| formula | symmetry | case | method | remark | result | lab value |
|---|---|---|---|---|---|---|
| ScAlO3 | R3c | (11-20) surface, 10.2 Å film | MACE-MPA-0 (machine-learned potential) | - | surface energy 1.42 J/m2 | - |
| hcp zinc | P6$_3$/mmc | (0001) slab, d$_{slab}$ = 16.8 Å | DFT-PBEsol | - | mean distance to the nearest neighbour 2.612 Å; distance between the film's outermost nuclei 14.29 Å; shortest distance between two atoms 2.612 Å | - |
| Ga$_3$In$_3$SbP$_5$ | P31m | - | DFT-PBEsol | - | formation energy -0.23 eV/atom | - |
| α-Ti | P63/mmc | (0001) surface, 11.6 Å film | LDA (VWN) | - | calculated band gap 0.00 eV | bulk Ti (P63/mmc): band gap 0 eV (a metal, no gap) |
| Bi$_2$Te$_2$Se | R3m | free-standing 2D crystal, 2-layer-thick film | RPBE+D3 | doubtful | ionization energy 4.81 eV | - |
| CNH6F | R3m | sheet, 3 layers | PBE+D3(BJ) | doubtful | electron affinity 7.09 eV | - |
| gallium(III) phosphide | P3m1 | Si$_\text{Ga}$, biaxial ε$_∥$ = +0.75% on (0001), doping level 1/18 | DFT-PBE | - | lattice constant a 3.909 Å; lattice constant c 6.323 Å; mean distance from the doped site to its 4 nearest neighbours 2.305 Å; change in volume per atom -0.800 % | - |
| layered hexagonal aluminum nitride | - | (10$\bar{1}$0) slab, d$_{slab}$ = 8.6 Å | DFT-r2SCAN | - | surface energy 2.08 J/m2 | - |
| LiAg | I41/amd | (001) surface, 9.1 Å film | PBEsol+D3 | doubtful | density of states within about 0.2 eV of the Fermi level 0.272 states/eV per atom | - |
| Sn$_4$As$_3$ (tin arsenide) | R$\bar{3}$m | (10$\bar{1}$1) slab, d$_{slab}$ = 3.5 Å | PBE+D3(BJ) | - | surface energy 0.72 J/m2 | - |
| Sn3Ge3P8 | P-6 | - | DFT-PBEsol | doubtful | formation energy 0.13 eV/atom | - |
| TaHf$_3$Se$_7$Te | P3m1 | - | DFT-PBE | - | density of states within about 0.4 eV of the Fermi level 0.290 states/eV per atom | - |